DFT results

We ran GGA-PBEsol on the band of the symmetric C-H stretch of CH3 bonded to Ga (one mode per cell) at the reacting site after the step AlMe2* → AlMe* + Me* (earlier: AlMe3 monomer dissociates at its bond to Me) on bare amorphous InGaZnO4 (1.2 nm² cell) (remark: not checked against measurements; one small patch, and a learned potential made the glass; the product may have lower forms) and found that its I_IR per cell (E ⊥ surface) is 1.1 km/mol. We ran GGA-PBEsol on the band of the bend of OH bonded to Si (mixed with the Si-O stretch of OH bonded to Hf and Si; motion of the slab's own bonds; one mode per cell) at the reacting site after the step O-Hf(OMe)3* + H2S → O-Hf(OMe)2(SH)* + MeOH (earlier: Hf(OMe)4 monomer binds at O-H and loses OMe as MeOH) on low-cristobalite SiO2(101) (single-silanol coverage: 4.9 nm⁻²) (1.6 nm² cell) (remark: not checked against measurements; the product may have lower forms; less sure, as it couples to atoms that were held) and found that its I_IR per cell (E ⊥ surface) is 86 km/mol. When the band of the wag of SiH2 bonded to Cl and Si (one mode per cell) at the reacting site after the step SiH2Cl2(g) → SiH2Cl* + Cl* (at two neighbouring top atoms (bare Si and bare Si)) on otherwise H-terminated Si(111) (1.2 nm² cell) is calculated with rev-vdW-DF2 (remark: not checked against measurements; the product may have lower forms), the I_IR per cell (E ⊥ surface) is 73 km/mol. When the band of the symmetric Mo-F stretch of F bonded to Mo (one mode per cell) at the reacting site after the step O-MoF5* + H2O → O-MoF4(OH)* + HF (earlier: MoF6 binds at O-H and loses F as HF) on hydroxyl-terminated α-Al2O3(0001) (15.3 μ-OH/nm²) (1.4 nm² cell) is calculated with GGA-PBEsol (remark: not checked against measurements; the product may have lower forms; less sure, as it couples to atoms that were held), the I_IR per cell (E ⊥ surface) is 52 km/mol.